First-principles data

Within vdW-DF-C09, hexagonal ordered InSe0.5S0.5 (space group No. 187) is found to have an atomic volume of 28 Å³/atom.
trigonal ordered Cd0.25Zn0.75S0.5Se0.5 (space group No. 156) was studied in DFT (PBE), where its electron effective mass m* equals 0.12 m₀.